Computed values

Ga2Au2Ba (I4/mmm, #139), uniaxial strain ∥ [001]: +0.75% / HSE12 / theoretical VBM–CBM gap: 0.00 eV
TiZrS6 (Pm, #6), strained +1.8% in shear between [010] and [001] / DD-RSH-CAM / theoretical VBM–CBM gap: 1.65 eV
Ga2InAs2P (Cm, #8) / hybrid DFT (HSE06) / theoretical VBM–CBM gap: 0.76 eV
SrRbCsSe2O8 (R3m, #160) / MS1 / heat of formation: -1.64 eV/atom
CoFeNbSi (F-43m, #216) / r2SCAN+rVV10 / total magnetic moment per atom: 0.50 μB/atom
Al5In2N4As3 (Cm, #8) / DFT-PBEsol / lowest ω_opt(Γ) (< 0 if imaginary): 54.22 cm-1
GaInCu2Se2S2 (Fmm2, #42), uniaxial strain ∥ [010]: -0.75% / SevenNet-0 (machine-learned potential) / E(ε) − E(0): 0.255 meV atom⁻¹ / longitudinal stress in uniaxial tension (+) or compression (−): -0.497 GPa
B2 ruthenium aluminide, (110)-plane biaxial strain: -1.5% / DFT-PBEsol / lowest ω_opt(Γ) (< 0 if imaginary): 316.0 cm-1